Calculated properties

| Crystal | System | Method | Remark | Intensity-weighted harmonic frequency ΣI_iω_i/ΣI_i [cm^-1] |
|---|---|---|---|---|
| Q³ α-cristobalite SiO2(101) surface (4.9 SiOH nm⁻²) | band of the rock of CH3 bonded to N (mixed with the antisymmetric N-C stretch of CH3 bonded to N; the 3rd highest in wavenumber of 3 such; 2 modes per cell) at the reacting site after the step Hf-O-H* + Hf(NMe2)4 → Hf-O-Hf(NMe2)3* + HNMe2 (earlier: HfCl4 binds at O-H and loses Cl as HCl, then H2O replaces the grafted group's Cl with OH, releasing HCl (three times)), 1.6 nm² cell | rev-vdW-DF2 | such values missed their lab check in r2SCAN+rVV10; the product may have lower forms | 1037 |